{"compound": "CsScMnBr₆", "space_group": "P312, No. 149", "method": "PBEsol+U", "maximum spin magnetic moment on a single atom [μ_B]": 4.606}
{"compound": "In₂Al₅Sb₇", "space_group": "I-4m2, No. 119", "system": "neutral In vacancy, periodic cell with 28 atoms", "method": "r²SCAN", "maximum spin magnetic moment on a single atom [μ_B]": 0.097}
{"compound": "double perovskite Sr₂CoNbO₆", "space_group": "Fm-3m, No. 225", "system": "neutral Sr vacancy, periodic cell with 40 atoms", "method": "r²SCAN", "maximum spin magnetic moment on a single atom [μ_B]": 3.182}
{"compound": "SrPuO₄", "space_group": "R-3m, No. 166", "method": "r²SCAN", "maximum spin magnetic moment on a single atom [μ_B]": 2.236}
{"compound": "InMnI₃", "system": "film with its surfaces parallel to the (110) planes, thickness ≈ 8 Å, indices referred to the ordered cell, Br substituted for the outermost I", "method": "PBEsol", "remark": "doubtful: the result may have an error that comes from the set-up or the analysis", "maximum spin magnetic moment on a single atom [μ_B]": 4.220}
{"compound": "NaNiO2", "space_group": "P21/c", "system": "(010) surface, 13.5 Å film", "method": "r²SCAN", "maximum spin magnetic moment on a single atom [μ_B]": 1.473}
{"compound": "Mn₂PdN", "space_group": "C2/m, No. 12", "method": "HSE06", "maximum spin magnetic moment on a single atom [μ_B]": 3.631}
{"compound": "CdCoC₂O₆", "space_group": "R-3, No. 148", "method": "AK13", "maximum spin magnetic moment on a single atom [μ_B]": 2.719}
{"compound": "TaVO₅", "space_group": "Pnma, No. 62", "system": "C on the O site (site 3 of 4), 1 in every 20 substituted", "method": "DD-RSH-CAM", "remark": "doubtful: differences from other cells or methods may come from unequal k-meshes, smearings or other settings", "maximum spin magnetic moment on a single atom [μ_B]": 0.941}
{"compound": "ScInS₃", "system": "neutral Sc vacancy in a sheet, periodic cell with 20 atoms", "method": "TASK", "remark": "doubtful: the cell, or its vacuum, may be too small for this result", "maximum spin magnetic moment on a single atom [μ_B]": 0.334}
{"compound": "KNaLaTaO₅", "space_group": "P4/nmm, No. 129", "system": "Mo on the Ta site, 1 in every 4 substituted", "method": "PBEsol", "remark": "doubtful: two programs disagree under PBEsol", "maximum spin magnetic moment on a single atom [μ_B]": 0.478}
{"compound": "ordered Mg₀.₅Zn₀.₅VO₃", "space_group": "Amm2, No. 38", "method": "PBEsol+SOC", "maximum spin magnetic moment on a single atom [μ_B]": 1.007, "max. abs. orbital moment on a single atom [μ_B]": 0.024, "enthalpy of mixing ΔH_mix from the Cmcm end members MgVO₃ and ZnVO₃ [meV atom⁻¹]": -0.771}